DFT results

Formula  Space group  Theory  N(E$_F$) [per eV per atom]
CuAl2-type iron digermanide  -  r2SCAN meta-GGA  0.15
Ti2Ta3B6  Cmmm  r2SCAN meta-GGA  0.18
Ti$_2$Zr  Cmcm  r2SCAN meta-GGA  0.88
InAg$_2$SrGe  Imm2  r2SCAN meta-GGA  0.38
Al$_3$OsSc$_3$Si$_2$  P-62m  r2SCAN meta-GGA  0.21
K3Ce3GeS8  R-3m  r2SCAN+rVV10  0.92
Ir$_6$WNb  P4/mmm  r2SCAN meta-GGA  0.40
Ga$_4$Pt$_2$PdBa  R-3m  r2SCAN meta-GGA  0.27